rev-vdW-DF2//r²SCAN+rVV10 gives the reaction Cd(HCOO)* + F* + HCOOH(g) → Cd(HCOO)2* + HF(g) at a top Cd atom (originally bonded to 7 F) on CdF2(111) (1.50 nm² cell) (remark: not checked against measurements; a state may be metastable) a ΔE of ligand uptake of -0.20 eV.

HISS gives a substitutional cobalt impurity at the aluminum site in corundum (Al2O3) (net spin 0 μB at charge 0 and 1 μB at charge -1, in a metastable form at charge -1) (remark: a lower electronic state was found; such barriers missed their lab check, and real ones can be far lower) a Marcus activation energy for electron capture by the defect in charge state 0 of 2.09 eV, a classical thermal barrier for hole capture from the 1D configuration-coordinate model, starting charge state -1 of 1.20 eV and a non-radiative hole-capture barrier by Marcus theory, starting from charge state -1 of 1.02 eV.

RPBE//rev-vdW-DF2 predicts that RuO3(OH)(a) → RuO4(a) + H(a) on RuAl(110)-Al/Ru (remark: this method puts whole depositions too far uphill) has a ΔE_rxn (species adsorbed separately) of -0.29 eV.

LAK on r²SCAN geometries predicts that an O atom (bonded to 2 In and 2 Zn; to 1 In and 3 Zn without the defect; 3.24 Å from the defect) at an O vacancy with one H 3.7 Å away (charge -1; as H on metal; the missing O was bonded to 2 Ga and 1 Zn; the metals nearest to the vacant site are Zn at 1.4 Å, In at 1.9 Å, Zn at 2.3 Å, Ga at 3.0 Å and Zn at 3.3 Å) in amorphous mixed oxide of indium, gallium and zinc in the atomic proportions 1:1:2 (remark: such values missed their lab check; a learned potential made the glass; metals trap two of the electrons, and in HSE06 such forms are almost never as stable as charge +1) has a C_Q(¹⁷O) of 3.95 MHz.

r²SCAN+rVV10 predicts that an unsupported (111) nanosheet comprising 5 cationic layers of orthorhombic Pca21-ZrO2 (polar axis c, with 1 HF taken up on each face per 46 Å² cell) (remark: not checked against measurements; it may have no barrier to the lower form; sensitive to the arrangement of H; only metastable) has an E_vac at the face with positive polarisation charge referenced to E_vac at the face with negative polarisation charge of -1.29 eV.

PBEsol predicts that Mg-substituted rocksalt CaO (4 Mg_Ca per 16-f.u. cell) (one quasi-random cell, stress-free, space group Cm, pseudocubic axes a ≤ b ≤ c, single domain at 0 K and fixed strain) (remark: the same calculation in r2SCAN+rVV10 missed its lab check) has a ⟨ε_s⟩ of 21.0, a static dielectric constant ε_0 in the a direction of 18.0, a static dielectric constant along b of 18.0 and a c-axis static dielectric constant of 27.0.

PBEsol (partly with r²SCAN force constants) + T-matrix and Boltzmann transport gives a substitutional boron impurity at the arsenic site in AlAs (neutral, 2 unpaired electrons, 1e20 defects/cm³) (remark: the same calculation in r2SCAN missed its lab check; leaves out scattering by the defect's spin or reorientation; rough, as its electronic state depends on the k-points; sensitive to a small gap between the defect's levels) an average phonon-defect scattering rate at 0.5 THz due to force-constant changes only of 0.13 ns⁻¹, an average phonon-defect scattering rate at 1 THz due to force-constant changes only of 3.1 ns⁻¹, an average phonon-defect scattering rate at 1.5 THz due to force-constant changes only of 31 ns⁻¹, an average phonon-defect scattering rate at 2 THz due to force-constant changes only of 81 ns⁻¹, an average phonon-defect scattering rate at 3 THz due to force-constant changes only of 94 ns⁻¹ and an average phonon-defect scattering rate at 4 THz due to force-constant changes only of 58 ns⁻¹.

r²SCAN+rVV10 predicts that Nd:HfO2 in the antipolar Pbca phase, 6.25 cation% Nd, with compensating V_O on 1.56% of O sites (clamped to the polar phase's (001) plane at 0% biaxial strain, in its own lowest orientation, one quasi-random Hf30Nd2O63 cell) has an effective number of nearest neighbors of Nd of 7.0, an average bond length of Nd of 2.367 Å, an effective number of nearest neighbors of Hf of 6.6, an average bond length of Hf of 2.130 Å, an effective number of nearest neighbors of O of 3.4 and an average bond length of O of 2.135 Å.

PBE0-D3(BJ) on r²SCAN+rVV10 geometries predicts that the reaction Si-O + HCl → Si-Cl + H-O of one molecule with one Si-O bond in densified glassy SiO2 (at one 1.65 Å bond picked for a low product, with the attacked Si bonded to 4 O, and the leaving O to 2 Si at an angle of 123° to the bond) (remark: barely checked against measurements; the glass is a bond-switching model; probably about 0.2 eV too low, to judge by coupled cluster on molecules) has a ΔE‡ (relative to the separated gas molecule and glass) of 1.14 eV and a reaction barrier measured from the molecule's most stable state beside the bond of 0.58 eV.

r²SCAN + Landauer transport gives Ti at the Σ5 (210)[001] symmetric tilt grain boundary in bcc W (substituting for W, 1.11 solute atoms per nm²) (remark: this method missed its lab check on pure metals' clean boundaries; may not be converged) a Δγ_GB (specific resistance change from the clean GB) of 0.070 fΩ m², an areal resistance of 1.49 fΩ m², a mean electron reflection probability of 55.9 % and a G/A (Landauer) of 0.3756 ×10¹⁵ S/m².

DD-r²SCAN gives a substitutional iron impurity at the titanium site in anatase (TiO2) (net spin 5 μB at charge -1 and 4 μB at charge -2) (remark: such values missed their lab check) a vertical optical ionization energy, electron to the conduction band, initial charge state -2 of 0.70 eV.

HSE06 at r²SCAN's lattice gives a complex of a substitutional oxygen impurity at the phosphorus site and a substitutional oxygen impurity at the phosphorus site in GaP (charge -2, C1 symmetry, local vibrational mode: the 2nd highest of 5, shared by the defect's O and O) (remark: the cell may be too small) a harmonic vibrational frequency (64-site supercell, single k-point) of 505 1/cm.

harmonic transition-state theory on r²SCAN+rVV10//rev-vdW-DF2 gives SiHCl3(a) → SiHCl2(a) + Cl(a) on Si-terminated TaSi2(10-12) predosed to a coverage of 17.7 Ta atoms/nm² (1.53 nm² cell) (remark: the same calculation in rev-vdW-DF2 missed its lab check on clean surfaces' barriers; an adsorbed state may be short-lived; it may split as it lands; the layer has a lower arrangement that the search missed; the saddle is mainly another motion than the bond's breaking; further bonds break past the saddle) a log10 of the forward rate constant in s⁻¹ at 200 °C of 12.5, a log10 of the forward rate constant in s⁻¹ at 300 °C of 12.6 and a log10 of the forward rate constant in s⁻¹ at 400 °C of 12.7.

r2SCAN predicts that an O atom (bonded to 1 In and 2 Ga; 3.23 Å from the defect) at an O vacancy (charge 0; the missing O was bonded to 2 In and 2 Zn; nearest metals In at 1.8 Å, In at 1.9 Å, Zn at 2.0 Å, Zn at 2.6 Å and Ga at 3.7 Å) in amorphous In-Ga-Zn oxide (In:Ga:Zn = 5:1:6) (remark: such values missed their lab check; a learned potential made the glass) has a C_Q(¹⁷O) of 4.06 MHz and an asymmetry parameter of the nuclear quadrupole interaction of 0.34.

r²SCAN+rVV10 on r²SCAN geometries gives the recoil ejection of MoO from the surface of monolayer of MoS2, then modified (S replaced by 2 O: 2.9 per nm²) (kick along the outward normal to the group MoO as a whole, which has 1 Mo-S and 3 Mo-O bonds to the surface and whose Mo lies 1.53 Å below the highest atom, 1.40 nm² cell at 0 K) (remark: not checked against measurements) a ΔE for removal of neutral MoO to infinity (all atoms frozen) of 10.15 eV.

PBEsol on rescaled r²SCAN geometries predicts that the bound N–vacancy pair, with the vacancy on the B site, in TiB2 (space group P6/mmm) (N next to 3 B, including the vacancy's formation, N taken from NH3 with release of H2, removed B referred to the pure element) (remark: not checked against measurements) has a heat of solution without zero-point correction of 3.77 eV and a zero-point-corrected dissolution energy (zero-point term from r²SCAN) of 3.34 eV.

harmonic transition-state theory on rev-vdW-DF2 predicts that H abstraction from CH3OH* forming CH2OH* and H* on Ru(10-15) functionalized with 1.8 acac per nm² (1.69 nm² cell, acac: acetylacetonate) (remark: this method missed its lab check on clean surfaces' barriers; any barrier to entering the layer is left out) has a log10 of the reactive sticking coefficient at 300 °C, neglecting site blocking by the layer of 0.0.

ωB97X-D3(BJ) predicts that the reactant complex of the gas-phase abstraction Ti(N(CH3)2)3Cp + CH3 → Ti(CH3NCH2)(N(CH3)2)2Cp + CH4 (doublet) has a molar entropy at 298 K and 1 bar referenced to the isolated reactants of -119.6 J/(mol K), a Hirshfeld fragment charge (first reactant) of -0.01 e and a spin density summed over the first reactant's atoms of 0.03.

RPBE on rescaled r²SCAN geometries predicts that an iodine interstitial in RuSi (space group Pm-3m) (most stable site, I takes a site of Si and pushes that atom out, I next to 8 Ru and 7 Si, host Si displaced off the lattice sites, I taken from HI with release of H2) (remark: not checked against measurements; the small cell strains the interstitial, raising its energy) has a heat of solution without zero-point correction of 11.60 eV and a zero-point-corrected dissolution energy (zero-point term from r²SCAN) of 11.63 eV.

rev-vdW-DF2 predicts that the reaction Rh(CH2CHCH2)3* → Rh(CH2CHCH2)2(CH2CHCH)* + H* on Rh(111) precovered with 1.9 CH2CHCH2 per nm² (1.57 nm² cell) (remark: this method missed its lab check on clean surfaces' barriers; the barrier may be far too high, as the path may not begin at the reactant's lowest pose) has a transition-state energy relative to the adsorbed reactant of 1.01 eV.

HSE06-D3(BJ)//r²SCAN+rVV10 gives the etch step (*Ge)2(*GeH)Si(OH) + HBr(g) → (*Ge)2SiBr(OH) + *GeH2 (HBr breaking the Si-Ge dimer bond) on Si0.5Ge0.5(100), with OH on each dimer's Si and H on its Ge, on alternate sides of the row (at the Si that starts bonded to O at 1.66, Ge at 2.39, Ge at 2.39 and Ge at 2.46 Å, whose 2.46 Å bond breaks, 1.22 nm² cell) (remark: not checked against measurements; one random arrangement of the alloy) an E_ads = E(surface + reactant) − E(surface) − E(reactant) of -0.49 eV and a reaction energy from separated reactants to product of -1.06 eV.

HISS gives interstitial H near the interface of Al2SiO5 on GaN(0001) (2.4 Å into the GaN from interface 2, the N face, (000-1), of GaN against Al2SiO5, bonded to 1 Ga + 1 N at charge +1, bonded to 2 Ga at charge -1) (remark: one site in one model; the same calculation in HSE06 missed its lab check) an effective correlation energy U for defect charge q = 0 of -3.08 eV.

r²SCAN+rVV10 predicts that SiMe4 adsorbed on 4H-SiC(0001), with one H on each top Si atom (coverage 1.02 per nm², intact) has a nearest nonbonded approach of adsorbate H to surface H of 2.48 Å.

r2SCAN predicts that an O atom (bonded to 1 In and 2 Ga; 2.87 Å from the defect) at an O vacancy (charge 0; the missing O was bonded to 2 Ga and 1 Zn; nearest metals Ga at 1.3 Å, Ga at 1.5 Å, Zn at 3.1 Å, Ga at 3.9 Å and In at 3.9 Å) in low-density a-InGaZnO4 model with ρ = 5.24 g·cm⁻³ (remark: such values missed their lab check; a learned potential made the glass) has a C_Q(¹⁷O) of 5.08 MHz and an asymmetry parameter of the nuclear quadrupole interaction of 0.25.

RPBE//r²SCAN+rVV10 predicts that the ligand transfer F* + SiCl2(CH3)2 → Cl* + SiFCl(CH3)2, which hands Cl to a top Zr atom (originally bonded to 6 F) on non-crystalline ZrF4 (1.39 nm² cell) (remark: r2SCAN+rVV10 missed its lab check on barriers; one site of one small amorphous model) has an activation energy from the adsorbed state of 0.57 eV, a transition state energy with respect to the separated reactants of 1.05 eV, a reverse barrier from the adsorbed products of 0.69 eV and a max_(i<j) (E_j − E_i) along the reaction path, including desorption of 1.05 eV.

r2SCAN gives V_O + 2 F near the a-HfO2/a-Al2O3 interface (0.1 Å into the amorphous Al2O3 from interface 1) (remark: one site in one model; a metastable level in HSE06; includes a wider rearrangement of the stack; its depth differs with its charge; the same calculation in HSE06 missed its lab check) a +1/0 trap level above the valence band edge of amorphous HfO2 of 0.39 eV.

HSE06 gives a Ga vacancy near the interface of pseudomorphic In0.5Ga0.5As on InP(001) (5.2 Å into the In0.5Ga0.5As from interface 1, at a site bonded to 4 As) (remark: one site in one model; one charge is only metastable; the defect moves or rebonds away from this site; not converged with the cell's size; this method missed its lab check; includes rebonding) a mass-weighted distortion ΔQ (+1/-3) of 23.0 amu^½ Å.

PBEsol predicts that a single Cl adatom on Ir(110) has a shortest interatomic distance to Ir at the equilibrium adsorption site (lowest in energy) of 2.35 Å, a height above the topmost atom of the clean surface at the most stable adsorption site of 1.96 Å, a Bader charge at the most stable site of -0.34 e and an abs(m_s) of the adatom from Hirshfeld partitioning, lowest-energy adsorption site of 0.00 μ_B.

a mean-field microkinetic model on rev-vdW-DF2 (worse than guessing on published processes) gives thermal ALD of Ni on Ni(111) from Ni(dmap)2, then NH3, then H2 (doses: 10 Pa for 2 s then 100 Pa for 10 s then 100 Pa for 10 s, with 5 s purges, dmap: 1-dimethylamino-2-propoxide) (remark: this model missed its lab check; may miss an oxide, with no Hubbard U; the model has no sink for the precursor's carbon, so any that stays limits growth; self-limited growth) a net areal density of Ni atoms added per cycle at 200 °C of 10 atoms/nm² and a net areal density of Ni atoms added per cycle at 300 °C of 16 atoms/nm².

HSE06 predicts that O vacancy close to the Ge(001)/HfO2 interface (0.4 Å into the amorphous HfO2 from interface 1, the upper (001) face of Ge against HfO2, at a site bonded to 2 Ge + 1 Hf) (remark: one site in one model; a broken-symmetry spin state) has a M_tot (spin) for charge state +2 of 0.00 μ_B, a minimum cross-vacancy Ge-Hf distance, q = +2 of 4.07 Å and a largest atomic Hirshfeld spin population, on Ge, charge state +2 of 0.40 μ_B.

rev-vdW-DF2 predicts that CH3OH adsorbed on the Si-terminated HfSi(210) surface (b < c < a) (remark: this method missed its lab check) has a binding energy to the surface (negative if bound) of -1.16 eV and a formation energy w.r.t. CH4(g) + H2O(g) + H2(g) of 0.02 eV.

CCSD(T)//ωB97X-D3(BJ) gives the gas-phase DI channel e⁻ + WF2Cl4 → 2e⁻ + WF2Cl3⁺ + Cl (remark: not checked against measurements; some of this molecule's thresholds have a large triples correction) a 0 K thermochemical limit for the reaction of 11.02 eV.